Calculated properties

single adatom of Nb on a one-layer-thick MoTe2 sheet, not reacted with the substrate by r²SCAN+rVV10 (remark: this method missed its lab check; rests on an intact structure that is metastable against reacting with the surface) → adatom adsorption energy vs. free atom, sign chosen so that positive means bound 2.15 eV
one Ti adatom on O/W(110) (θ_O = 0.5 ML, 2×1 order, O in threefold hollows), surface reaction allowed by RPBE (remark: the same calculation in r2SCAN+rVV10 missed its lab check; it reacts with the surface, and a lower structure may well be missing) → adatom adsorption energy vs. free atom, sign chosen so that positive means bound 5.03 eV